First-principles data

HSE06 run on regular Si-Si bond with added H and NH2 near the interface of nitrided SiO2 on Si(001), 1.2 Å into the Si from interface 1 (remark: one site in one model; a lower structure may be missing; not checked against measurements) finished: binding energy (positive if bound) relative to a free H atom and a free NH2 radical (charge 0 before and after) = 4.60 eV, binding energy (positive if bound) relative to a free H atom and a free NH2 radical (Fermi level at the VBM of Si) = 4.60 eV, binding energy (positive if bound) relative to a free H atom and a free NH2 radical (Fermi level at mid-gap of Si) = 4.60 eV, binding energy (positive if bound) relative to a free H atom and a free NH2 radical (Fermi level at the CBM of Si) = 4.60 eV